| Crystal | Space group | System | Functional | Theoretical energy gap [eV] |
|---|---|---|---|---|
| BaSrTiTe4 | P21/m | - | DFT-PBEsol | 0.99 |
| Sr2CuO4 | No. 139 | external pressure of 4 GPa | PBEsol+DMFT | 0.00 |